First-principles data

- Ti3Mo3Ga2 (space group Pmm2): r²SCAN mean Ti Bader volume 11.2 Å^3, mean Mo Bader volume 18.6 Å^3, mean Ga Bader volume 17.3 Å^3
- C14H10CuN2O11Sr (space group P-1, triclinic): HSE largest sphere-integrated Cu moment magnitude 0.74 μB
- Ba4Bi2N (space group I4/mmm): r²SCAN+rVV10 optical absorption per unit volume of a small spherical particle in water between 400 and 700 nm 11 μm²/μm³, optical absorption per unit volume of a small spherical particle in water between 700 and 1350 nm 7.3 μm²/μm³
- ordered Ba0.5Sr1.5CaMoO6 (space group R3m, rhombohedral): r²SCAN effective hole mass parallel to the ab plane 2.4 mₑ, hole effective mass along c 2.7 mₑ
- La3Ta2As2N4 (space group I4/mmm, tetragonal): r²SCAN g(E_F) 0.13 per eV per atom
- C17H11LaO11 (space group P-1, triclinic): r²SCAN+rVV10 number of 2p electrons per carbon atom in filled states 2.5, occupied C 2p band center relative to the valence band maximum -5.09 eV, number of 2p electrons per oxygen atom in filled states 4.6, occupied O 2p band center relative to the valence band maximum -3.67 eV
- Zr2MnRh (space group P4/mmm): r²SCAN total magnetic moment per atom 0.47 μ_B/atom
- CsNdZnTe3 (space group Cmcm, orthorhombic): r²SCAN+rVV10 shifted to the HSE06 gap (remark: 4f levels left out) calculated absorption edge offset above E_g 0.17 eV, direct absorption edge (α = 10 μm⁻¹) 2.69 eV, absorption coefficient at 589 nm from direct transitions 0.072 per μm, ideal solar cell efficiency η (thickness L = 0.5 μm, direct absorption) 17.1 %
- Zr2Zn2Ga (space group Cmmm): r²SCAN real part of the dielectric function at 633 nm 2.9, optical dielectric constant (imaginary part, 633 nm) 19
- ordered Mg1.5Zn3.5Au2 (space group C2/m, monoclinic): r²SCAN worst-axis ρ_0λ 18.7 ×10⁻¹⁶ Ω m²
- La2MgPd3As4 (space group P-4m2, tetragonal): r²SCAN modulus of the magnesium nuclear quadrupole coupling e²Qq/h 0.276 MHz, highest Mg NQR frequency 0.083 MHz
- Sc4MgAgIn2 (space group R-3m, rhombohedral): r²SCAN L* (CIELAB colour) 77, CIE 1976 a* coordinate 0.00, colour coordinate b* 4, metric chroma C*_ab 4